C4H12CuN2O4 (P2_1/c) by rVV10 => calculated Eg 0.9 eV
Mg2Cd2HgTe5 (Cm), +2% biaxial strain in the (001) plane by PBEsol => calculated Eg 0.8 eV
HgGaAlSe3Te (P1) by DD-r2SCANH => calculated Eg 2.1 eV
Al4GaP5 (I-4), on the lattice of Al4GaAs5 by PBEsol => calculated Eg 1.7 eV
RuFeCoGa (P4_2/mmc) by HSE06 => calculated Eg 0.0 eV
HfCo2NiSi5 (P3m1) by MS2 => calculated Eg 0.0 eV
Li2Y2SiS6 (Cc) by r2SCAN => calculated Eg 2.8 eV
Zr4Co3NiSi4 (Pm), +2.25% shear strain between [010] and [001] by vdW-DF-cx => calculated Eg 0.0 eV
MnAg3 (Pm-3m), on the lattice of MnPt3 by r2SCAN => calculated Eg 0.0 eV
MgIn2GeN4 (I-42m) by r2SCAN => calculated Eg 1.2 eV
LiCuSe (P6_3/mmc) by vdW-DF3-opt2 => calculated Eg 0.4 eV
PdNiIn2 (P3m1) by rSCAN => calculated Eg 0.0 eV
Zr3CuP (Cmcm) by PBEsol => calculated Eg 0.0 eV
Cd2Mg4Se3S3 (P1) by M06-SX => calculated Eg 3.2 eV
zinc tin arsenide (ZnSnAs2) (Ama2) by LDA => calculated Eg 0.0 eV; vs measured: ZnSnAs2 (sphalerite): band gap = 0.7 eV (298 K, approximate, high-temperature form)
corundum-type indium oxide (R-3c), +2.25% shear strain between [1-100] and [11-20] by DD-RSH-CAM => calculated Eg 3.6 eV; vs measured: unstrained In2O3 (corundum type, R-3c): band gap = 3.0 eV (approximate)